First-principles data

formula & system & theory & remark & initial-state O 1s binding-energy shift (relative to its element's mean in the defect-free film) [eV] & initial-state O 1s binding-energy shift (relative to the same atom without the defect) [eV] \\
\hline
low-density a-InGaZnO$_4$ model with ρ = 4.75 g·cm⁻³ & O atom (bonded to 2 In, 1 Ga and 1 Zn; 1.93 Å from the defect) at interstitial H (charge -1; as a hydroxyl; nearest metals Zn at 2.3 Å, In at 2.6 Å, In at 2.7 Å, In at 2.8 Å and Ga at 2.9 Å) & DFT-r2SCAN & not checked against measurements; a learned potential made the glass; metals trap two of the electrons, and in HSE06 such forms are almost never as stable as charge +1; includes a lasting rearrangement of the glass; without the cell's charged background, about 0.2 eV higher per unit of positive charge; with the core hole its sign may differ & 0.14 & -0.02 \\